tetragonal (P42/nmc) ZrO2 with Ba on 6.25% of the cation sites and Mo on 6.25% of the cation sites, stress-free, one quasi-random Zr28Ba2Mo2O64 cell / r²SCAN+rVV10 (remark: not checked against measurements; the tetragonal cell is distorted, and is tetragonal only on average) / Hill bulk modulus: 178 GPa / Hill shear modulus: 44 GPa
Al/Ta co-substituted Pca2₁ Hf₀.₅Zr₀.₅O₂ (Al on 12.5% of cation sites, Ta on 12.5% of cation sites), cell and ions relaxed to zero stress, single Hf₁₂Zr₁₂Al₄Ta₄O₆₄ SQS cell / GGA-PBEsol (remark: not checked against measurements; uncertain, as one strain is very soft) / Hill bulk modulus: 101 GPa / Hill shear modulus: 69 GPa
ZrO₂:(Y,F) in the polar Pca2₁ phase, 3.12% cation-site Y and 1.56% anion-site F, cell and ions relaxed to zero stress, single Zr₃₁YO₆₃F SQS cell / HSE (remark: not checked against measurements) / Hill bulk modulus: 206 GPa / Hill shear modulus: 107 GPa
O-deficient, Mg-doped monoclinic ZrO₂ (P21/c), 3.12% of cation sites holding Mg and 1.56% of O sites empty for charge neutrality, cell and ions relaxed to zero stress, single Zr₃₁MgO₆₃ SQS cell / r²SCAN+rVV10 (remark: not checked against measurements) / Hill bulk modulus: 185 GPa / Hill shear modulus: 90 GPa
polar orthorhombic (Pca21) Hf0.5Zr0.5O2 with uncompensated vacancies on 1.56% of the O sites, stress-free, one quasi-random Hf16Zr16O63 cell / LDA (remark: not checked against measurements) / Hill bulk modulus: 226 GPa / Hill shear modulus: 113 GPa
polar orthorhombic (Pca21) HfO2 with In on 12.5% of the cation sites and Nb on 12.5% of the cation sites, stress-free, one quasi-random Hf24In4Nb4O64 cell / HSE (remark: not checked against measurements) / Hill bulk modulus: 174 GPa / Hill shear modulus: 102 GPa
monoclinic (P21/c) Hf0.5Zr0.5O2 with Ca on 3.12% of the cation sites, compensating vacancies on 1.56% of the O sites and uncompensated vacancies on 3.12% of the O sites, stress-free, one quasi-random Zr16Hf15CaO61 cell / r²SCAN+rVV10 (remark: not checked against measurements) / Hill bulk modulus: 180 GPa / Hill shear modulus: 89 GPa
O-deficient, Eu-doped monoclinic Hf₀.₅Zr₀.₅O₂ (P21/c), 6.25% of cation sites holding Eu and 1.56% of O sites empty for charge neutrality, cell and ions relaxed to zero stress, single Hf₁₅Zr₁₅Eu₂O₆₃ SQS cell / r²SCAN+rVV10 (remark: not checked against measurements) / Hill bulk modulus: 174 GPa / Hill shear modulus: 92 GPa
tetragonal (P42/nmc) HfO2 with Ta on 12.5% of the cation sites and compensating vacancies on 3.12% of the cation sites, stress-free, one quasi-random Hf27Ta4O64 cell / r²SCAN+rVV10 (remark: not checked against measurements; the tetragonal cell is distorted, and is tetragonal only on average) / Hill bulk modulus: 193 GPa / Hill shear modulus: 73 GPa
polar orthorhombic (Pca21) ZrO2 with Mg on 3.12% of the cation sites and W on 3.12% of the cation sites, stress-free, one quasi-random Zr30MgWO64 cell / HSE (remark: not checked against measurements) / Hill bulk modulus: 185 GPa / Hill shear modulus: 102 GPa
polar orthorhombic (Pca21) HfO2 with Yb on 6.25% of the cation sites and compensating vacancies on 1.56% of the O sites, stress-free, one quasi-random Hf30Yb2O63 cell / HSE (remark: not checked against measurements) / Hill bulk modulus: 214 GPa / Hill shear modulus: 109 GPa
O-deficient, In-doped monoclinic HfO₂ (P21/c), 18.8% of cation sites holding In and 4.69% of O sites empty for charge neutrality, cell and ions relaxed to zero stress, single Hf₂₆In₆O₆₁ SQS cell / r²SCAN+rVV10 (remark: not checked against measurements) / Hill bulk modulus: 195 GPa / Hill shear modulus: 89 GPa
polar orthorhombic (Pca21) HfO2 with Al on 12.5% of the cation sites and F on 6.25% of the anion sites, stress-free, one quasi-random Hf28Al4O60F4 cell / GGA-PBEsol (remark: not checked against measurements; a more distorted form of the stress-free polar phase is lower; uncertain, as one strain is very soft) / Hill bulk modulus: 174 GPa / Hill shear modulus: 91 GPa
vacancy-compensated Cd-doped Pca2₁ ZrO₂, Cd on 9.38% of cation sites and vacancies on 4.69% of O sites, cell and ions relaxed to zero stress, single Zr₂₉Cd₃O₆₁ SQS cell / r²SCAN (remark: not checked against measurements; the polar phase is strongly distorted) / Hill bulk modulus: 186 GPa / Hill shear modulus: 76 GPa
vacancy-compensated Co-doped Pca2₁ Hf₀.₅Zr₀.₅O₂, Co on 3.12% of cation sites and vacancies on 1.56% of O sites, cell and ions relaxed to zero stress, single Zr₁₆Hf₁₅CoO₆₃ SQS cell / GGA-PBEsol (remark: not checked against measurements) / Hill bulk modulus: 203 GPa / Hill shear modulus: 100 GPa
vacancy-compensated Sb-doped Pca2₁ HfO₂, Sb on 18.8% of cation sites and vacancies on 4.69% of O sites, cell and ions relaxed to zero stress, single Hf₂₆Sb₆O₆₁ SQS cell / LDA (remark: not checked against measurements) / Hill bulk modulus: 181 GPa / Hill shear modulus: 89 GPa